r2SCAN+rVV10 predicts that the (110) surface plane of chalcopyrite-ordered InGaAs2 has a specific surface energy of 0.76 J/m2.

r2SCAN+rVV10 gives SnGe2Se3 in P3m1 an incompressibility of 38 GPa.

r2SCAN+U predicts that Bi8Fe5Cr3O24 in P1 has a net magnetization of 0.05 Bohr magnetons per atom.

r2SCAN+rVV10 predicts that the (211) surface plane of TlSn2Br5 in Pna21 has a specific surface energy of 0.23 J/m2.